First-principles data

| Crystal | Symmetry | Method | Result |
|---|---|---|---|
| ZnGa2S4 | Aem2 | PBE0 | calculated band gap Eg 3.89 eV |
| InGaAsSb | Pmm2 | DFT-PBEsol | bulk modulus B 53 GPa |